DFT results

compound, symmetry, system, method, result, experimental value
MgIn2SnO6, R3, under uniaxial strain of -0.5% in the [1-100] direction, PBEsol, min. optical phonon freq. at Γ (imag. as negative) 133.4 cm-1; mean high-frequency relative permittivity 4.503; isotropically averaged refractive index n(λ → ∞) 2.122, -
Ta2W2Cu, I4/mmm, -, MACE-MPA-0 (machine-learned potential), min. optical phonon freq. at Γ (imag. as negative) 75.47 cm-1, -
MgInAlO4, R3m, under uniaxial strain of +3% in the [0001] direction, r2SCAN, min. optical phonon freq. at Γ (imag. as negative) 121.6 cm-1; directionally averaged lattice thermal conductivity κL at 300 K 26.34 W/m-K; phonon thermal conductivity κph in the plane normal to c at 300 K 30.77 W/m-K; c-axis lattice thermal conductivity at 300 K 17.50 W/m-K; isotropic average of the lattice thermal conductivity tensor at 300 K in the absence of isotopic disorder 26.54 W/m-K, -
LiSrZnF6, P312, -0.75% biaxial strain parallel to (0001), r2SCAN, min. optical phonon freq. at Γ (imag. as negative) 80.40 cm-1, -
In4GaAl3Sb8, I-4m2, -, PET-MAD-S 1.6+D3(BJ) (machine-learned potential), min. optical phonon freq. at Γ (imag. as negative) 32.90 cm-1; directionally averaged lattice thermal conductivity κL at 300 K 12.09 W/m-K; phonon thermal conductivity κph in the plane normal to c at 300 K 12.51 W/m-K; c-axis lattice thermal conductivity at 300 K 11.25 W/m-K; isotropic average of the lattice thermal conductivity tensor at 300 K in the absence of isotopic disorder 12.17 W/m-K, -
Ca2ZnSn, P4/mmm, -, PET-OMat-S (machine-learned potential), min. optical phonon freq. at Γ (imag. as negative) 30.14 cm-1, -
ZrTe2, R-3m, -, r2SCAN+D3(BJ), min. optical phonon freq. at Γ (imag. as negative) 19.72 cm-1, -
2H-AlN, -, -2.25% biaxial strain parallel to (11-20), r2SCAN, min. optical phonon freq. at Γ (imag. as negative) 249.3 cm-1; directionally averaged lattice thermal conductivity κL at 300 K 376.6 W/m-K; phonon thermal conductivity κph in the plane normal to c at 300 K 386.0 W/m-K; c-axis lattice thermal conductivity at 300 K 357.7 W/m-K; isotropic average of the lattice thermal conductivity tensor at 300 K in the absence of isotopic disorder 377.1 W/m-K, "unstrained AlN (P63mc): thermal conductivity 180 W/(m K) (substrate ceramic); unstrained AlN (wurtzite, P63mc): thermal conductivity 2.85 W/(cm K) (300 K, highest measured value), thermal conductivity 180 W/(m K) (ceramic)"
HfPd6Zn, P4/mmm, -, HSE06, min. optical phonon freq. at Γ (imag. as negative) 94.93 cm-1, -
CdHg2SnTe4, I-4, on the lattice of CdHg2ZnTe4, r2SCAN, min. optical phonon freq. at Γ (imag. as negative) -39.82 cm-1, -
MgGeP2, P-4m2, under uniaxial strain of -1.5% in the [100] direction, r2SCAN, min. optical phonon freq. at Γ (imag. as negative) 106.0 cm-1, -
SnGe5, P3m1, at 1.5 GPa, PBEsol, min. optical phonon freq. at Γ (imag. as negative) 42.51 cm-1, -
BaIn2Ga2, I4/mmm, +1.2% biaxial strain in the (110) plane, PBEsol, min. optical phonon freq. at Γ (imag. as negative) 45.83 cm-1, -
Li2MgZnH6, R3, -, r2SCAN, min. optical phonon freq. at Γ (imag. as negative) 148.1 cm-1; mean high-frequency relative permittivity 4.349; isotropically averaged refractive index n(λ → ∞) 2.085; optical birefringence (extraordinary minus ordinary) 0.030, -
Mg2YIr2, I4/mmm, -, MACE-MPA-0 (machine-learned potential), min. optical phonon freq. at Γ (imag. as negative) 69.58 cm-1, -
AgLa2Y, I-4m2, on the lattice of MgLa2Y, PBEsol, min. optical phonon freq. at Γ (imag. as negative) -26.97 cm-1, -